- amorphous-phase InGaZnO₄, Ga atom (bonded to 4 O at 1.86 to 1.90 Å), quenched, defect-free, sample ID 5: LAK on r2SCAN geometries (remark: such values missed their lab check; a learned potential made the glass) quadrupole coupling C_Q of ⁷¹Ga -11.7 MHz